| compound | symmetry | system | theory | remark | result |
|---|---|---|---|---|---|
| Cd₃SSeTe | Cc, #9 | - | DFT-PBEsol | - | formation energy per atom -0.51 eV atom⁻¹ |
| RuSn₅Pb₃ | P6̄2m, #189 | - | DFT-r2SCAN | - | formation energy per atom 0.05 eV atom⁻¹ |
| HfPtGe | Pnma, #62 | (001)-oriented surface, 11.5 Å film | r2SCAN+rVV10 | - | work function φ 4.29 eV |
| InGa3P3As | R3m | - | DFT-HSE06 | - | calculated max. energy gap near E_F 1.172 eV; calculated energy of the lowest unoccupied state relative to the highest occupied state 1.172 eV |
| Pt₃Ni₄Al₇ | P4/mmm, #123 | gallium substituting for aluminum (site 4 of 4), 7.14% Ga | DFT-r2SCAN | - | DOS within ~0.4 eV of E_F 0.379 states/eV per atom |
| PdGe₃P₂ | P1, #1 | - | PET-MAD-S 1.6 (machine-learned potential) | - | volume per atom 18.7 Å³/atom |
| CaIrNi | C2/m, #12 | neutral calcium-site vacancy, 36-atom cell, from the pure elements | DFT-HSE06 | doubtful: it includes the strain energy of another functional's geometry | formation energy 2.44 eV |
| Y6RuRh5 | Cmmm | - | DFT-PBEsol | - | DOS within ~0.4 eV of E_F 0.415 states/eV per atom |